Simulation summary

At the r2SCAN, of the electrons alone, at long wavelengths level, monoclinic thallium triiodide [C2/m, #12] shows a birefringence magnitude of 2.294 and a n of 3.025.

At the HSE06, of the electrons alone, at long wavelengths level, monoclinic Cs1 Mo2 O8 Y1 [P2/c, #13] shows a birefringence magnitude of 0.045 and a n of 1.788.